According to a collision-limit estimate on PBE0-D3(BJ) with Lindemann falloff, the gas-phase reaction Al(dmap)(CH3)2 → Al(dmap)(CH3) + CH3 (dmap: 1-dimethylamino-2-propoxide) (remark: not checked against measurements) has a log10 of an upper bound on the rate constant in s⁻¹ at 300 °C, in 100 Pa of N<sub>2</sub> of -13.4.
According to RPBE//rev-vdW-DF2, Hhfac adsorbed on Ru(0001) (Hhfac: hexafluoroacetylacetone (enol)) (remark: the same calculation in rev-vdW-DF2 missed its lab check) has an adsorbate binding energy (negative = attractive) of -0.12 eV and a formation energy w.r.t. H<sub>2</sub>O(g) + CH<sub>4</sub>(g) + HF(g) + H<sub>2</sub>(g) of 11.21 eV.
At the DFT (r2SCAN) level, a H–H defect pair (H<sub>i</sub>–H<sub>i</sub>) in molybdenite (moly disulfide) (P6<sub>3</sub>/mmc, No. 194) (2H polytype, at the measured lattice, charge 0, atom: Mo with 6 S at 2.38 to 2.41 Å, 4.7 Å from the defect) shows a ground-state q<sub>Bader</sub>(Mo) of 1.24 e and a Mo Bader charge variation ΔQ with respect to the perfect lattice of 0.00 e.
At the harmonic transition-state theory on r²SCAN+rVV10//rev-vdW-DF2 level, the reaction CNC(CH2)NC* → CH2CNC* + CN* on Ni(111) (remark: the same calculation in rev-vdW-DF2 missed its lab check on barriers) shows a lg(k<sub>fwd</sub>/s⁻¹) at 200 °C of -0.8, a lg(k<sub>fwd</sub>/s⁻¹) at 300 °C of 1.6, a lg(k<sub>fwd</sub>/s⁻¹) at 400 °C of 3.3 and a log10 of the backward rate constant in site⁻¹ s⁻¹ at 300 °C and unit coverages of 4.4.
According to rev-vdW-DF2, dissociation of adsorbed HCl into Cl* and H* on Mo(321) at a Cl precoverage of 9.0 nm⁻² (cell cross-section 1.11 nm^2) (remark: not checked against measurements; the layer rearranges into a higher form than its reference, and a lower one may exist) has a reaction energy at infinite separation of the adsorbed species of -1.27 eV.
At the PBEsol ΔSCF on r²SCAN+rVV10 geometries level, a surface Ti atom (bonded to 5 N, and to N of the adsorbate; 0.1 Å below the adsorbate-free surface's top heavy atom) beside intact adsorbed trimethyl(pyrrolidino)silane on pristine TiN(100) (coverage = 0.86/nm2) (remark: its lab check passed, but had no case like this; its calibration, in a metal, may not carry over) shows a Ti 2p3/2 core-level binding energy relative to E<sub>F</sub> (calibrated against one experimental peak) of 454.90 eV.
According to DFT-PBEsol, graphene with an adsorbed Mg_5 cluster (no chemical reaction with the support) (remark: the same calculation in r2SCAN+rVV10 missed its lab check; a larger cell may hold a lower, longer shape) has an energy of the heaped or upright form less the flat-lying form of -0.56 eV.
According to DFT (r2SCAN), interstitial Sc in amorphous Si<sub>3</sub>N<sub>4</sub> (charge state +2, ground-state site in each structural model, averaged over models) (remark: this method missed its lab check; a learned potential made the glass; the guest binds to a flaw of the glass in some cells; an electronic state is unsure) has a d<sub>min</sub>(Sc–X), X = any neighbouring atom of 2.06 angstrom.
At the RPBE ΔSCF on r²SCAN+rVV10 geometries level, a Br atom (bonded to 3 Cu of the surface) of reacted BrF3 (split into Br (on Cu) and 3 × F (on Cu)) on pristine Cu(111) (coverage = 1.14/nm2) (remark: its lab check passed, but had no case like this; other products may be lower) shows a Br 3d5/2 core-level binding energy relative to E<sub>F</sub> (calibrated against one experimental peak) of 68.78 eV.
According to RPBE on r²SCAN+rVV10 geometries, a shorted capacitor of polar (Pca21) Hf0.5Zr0.5O2 (001) between Mo(110) electrodes (8 cation planes thick, ordered alloy, at +1% biaxial strain, bcc Mo strained to fit the film, abrupt single-domain model, polarization counted from cubic fluorite) (remark: the same calculation in HSE06 missed its lab check) has an electron Schottky barrier height with polarization pointing away from the interface of 1.40 eV, a φ<sub>Bn</sub> at the interface where P points from the film into the electrode of 1.05 eV, a hole Schottky barrier height with polarization pointing away from the interface of 2.76 eV and a hole Schottky barrier height with polarization pointing toward the interface of 3.10 eV.
At the r²SCAN on r²SCAN+rVV10 geometries level, one HCl molecule in hydrogenated amorphous silicon, with 10% H (modelled as H12Si108) (at one cell's bottleneck, in a ring of 11 Si atoms, centred 1.25 Å from the nearest atom of the undisturbed glass, closest contact H to H 1.99 Å) (remark: not checked against measurements; a learned potential made the glass; for the intact gas, which may also react with the glass) shows an E<sub>a</sub> for permeation (highest transition state on the easiest route through the glass vs. the free gas) of 3.18 eV and a diffusion barrier (highest point on the lowest-barrier path through the glass, relative to the lowest-energy site) of 2.55 eV.
According to r²SCAN+rVV10 on rescaled rev-vdW-DF2 geometries, the F_Ti defect 3.8 Å beneath the Si/Ti-terminated (0001) surface of Ti<sub>5</sub>Si<sub>3</sub> (F displaced from the lattice site after relaxation) (remark: the same calculation in rev-vdW-DF2 missed its lab check on pure metals; the slab may have a lower magnetic state) has a formation energy of substitutional F on the Ti site relative to HF(g) − 1/2 H<sub>2</sub>(g) and Ti(s) of 3.60 eV.
At the PW6B95-D3(BJ)//ωB97X-D3(BJ) level, the post-reactive complex for PtCl2(CO)2 + AlH(CH3)2 → PtHCl(CO)2 + Al(CH3)2Cl (ligand exchange, gas phase) (2S+1 = 1) (remark: not checked against measurements) shows an enthalpy change from the free reactants at 298 K of -221.1 kJ/mol.
According to PBEsol (partly with r²SCAN force constants) + T-matrix and Boltzmann transport, a substitutional Se dopant (Se<sub>Si</sub>) in diamond cubic elemental silicon (Fd-3m, No. 227) (1 × 10²⁰ cm⁻³ defects in the +1 charge state, 1 unpaired electron each, excluding scattering by free carriers) (remark: the same calculation in r2SCAN missed its lab check on dopants that give free carriers; leaves out scattering by the defect's spin or reorientation; from a small supercell, whose images affect the defect strongly) has a ⟨τ<sub>ph</sub>-def⁻¹⟩ at 1 THz (mass difference only) of 0.12 ns⁻¹, a ⟨τ<sub>ph</sub>-def⁻¹⟩ at 1.5 THz (mass difference only) of 0.77 ns⁻¹, a ⟨τ<sub>ph</sub>-def⁻¹⟩ at 2 THz (mass difference only) of 3.8 ns⁻¹, a ⟨τ<sub>ph</sub>-def⁻¹⟩ at 3 THz (mass difference only) of 100 ns⁻¹, a ⟨τ<sub>ph</sub>-def⁻¹⟩ at 4 THz (mass difference only) of 53 ns⁻¹ and a ⟨τ<sub>ph</sub>-def⁻¹⟩ at 6 THz (mass difference only) of 36 ns⁻¹.
At the hybrid DFT (HSE06) level, a Te-on-O substitution (Te<sub>O</sub>) in monoclinic gallium sesquioxide (lowest-energy structure taken separately for each charge) (remark: not checked against measurements) shows a V<sub>rel</sub> (q = 0) of 23.5 Å^3, a slope of the defect formation energy versus biaxial strain in the (001) plane (tensile positive) for charge state 0 of -269 meV/% and a strain coefficient of the formation energy for uniaxial stress along [100], tension positive, charge state q = 0 of -55 meV/%.
At the r²SCAN+rVV10//rev-vdW-DF2 level, the reaction Cu(CH3)* → Cu* + CH3* on Al-terminated θ-CuAl2(001) (remark: the same calculation in rev-vdW-DF2 missed its lab check; the saddle has no imaginary mode on a rigid slab) shows a barrier height from the adsorbed reactant to the transition state of 0.22 eV.
At the PBE0-D3(BJ)//ωB97M-V level, the gas-phase reaction TeI2 + NH3 → TeI(NH2) + HI (remark: not checked against measurements; the saddle lies below the separated products; the barrier from the reactants' complex may be much higher) shows a Δ‡H (one step, 298 K, from separated reactants) of 62.7 kJ/mol.
According to DFT-PBEsol, a rutile cell of 8 TiO<sub>2</sub> formula units with 1 Ti replaced with Ga and 1 H inserted interstitially (most stable arrangement identified, P1 cell fully relaxed at 0 GPa) (remark: not checked against measurements) has a lowest optical phonon frequency at q = 0 (25-atom cell, no non-analytic correction) of 25 1/cm and a highest Γ-point optical phonon frequency (25-atom cell, without LO-TO splitting) of 3225 1/cm.
At the ωB97M-V//r²SCAN+rVV10 level, the reaction HfI4 → HfI3* + I* on a-HfO<sub>2</sub> with an OH site density of 6.7 sites/nm² (simulation cell cross-section 1.19 nm²) (remark: r2SCAN+rVV10 missed its lab check on barriers; one patch of a glass that a learned potential made) shows an activation energy E<sub>a</sub> referenced to the adsorbed state of 0.75 eV and a transition-state energy relative to the separated reactants of -2.49 eV.
According to r²SCAN-D4//ωB97X-D3(BJ), gaseous TaOBr2⁻ (singlet, anion of: dibromooxotantalum) has an E<sub>el</sub>(S = 1) − E<sub>el</sub>(S = 0) of 0.09 eV.
At the r²SCAN-D4//ωB97X-D3(BJ) level, the gas-phase ion-pair formation e⁻ + BH2(NH2) → BH2⁺ + NH2⁻ + e⁻ (remark: not checked against measurements) shows a reaction threshold energy from thermochemistry at 0 K of 13.79 eV.
According to harmonic transition-state theory on RPBE//rev-vdW-DF2, *Al(CH<sub>3</sub>)<sub>2</sub>Cl<sub>2</sub> + *TaCl<sub>4</sub> → *Ta(CH<sub>3</sub>)Cl<sub>4</sub> + *Al(CH<sub>3</sub>)Cl<sub>2</sub> on Al-terminated Al<sub>3</sub>Ta(110) (remark: the saddle is only one stage's, and another may be higher; DFT didn't follow the whole path; further bonds break past the saddle) has a log10 of the backward rate constant in site⁻¹ s⁻¹ at 300 °C and unit coverages of -5.4.
At the PBEsol with a finer k-mesh on r²SCAN+rVV10 geometries level, an MFM capacitor at 0 V (ferroelectric: Pca21 HfO<sub>2</sub> (001), both electrodes: Co-terminated CoSi<sub>2</sub> (001)) (8-cation-plane slab, CoSi<sub>2</sub> in the fluorite structure epitaxially strained to the slab, atomically abrupt contacts, no domain walls, zero of polarization at cubic fluorite) (remark: the same calculation in HSE06 missed its lab check; the electrode is strained by up to 5.6%) shows an electron Schottky barrier height with polarization pointing away from the interface of 1.70 eV, a φ<sub>Bn</sub> at the interface where P points from the film into the electrode of 2.81 eV, a hole Schottky barrier height with polarization pointing away from the interface of 2.75 eV and a hole Schottky barrier height with polarization pointing toward the interface of 1.64 eV.
According to DFT (LDA), m-Hf<sub>0.5</sub>Zr<sub>0.5</sub>O<sub>2</sub> (space group P21/c) with substitutional Y at 6.25% and Ge at 3.12% of cation sites plus charge-compensating vacancies at 1.56% of O sites (unstressed, disorder represented by a single Zr<sub>15</sub>Hf<sub>14</sub>Y<sub>2</sub>GeO<sub>63</sub> quasirandom cell) (remark: not checked against measurements) has a shortest cell edge in the pseudocubic setting of 5.098 angstrom, a b<sub>pc</sub> (a<sub>pc</sub> ≤ b<sub>pc</sub> ≤ c<sub>pc</sub>) of 5.165 angstrom and a longest pseudocubic lattice constant of 5.245 angstrom.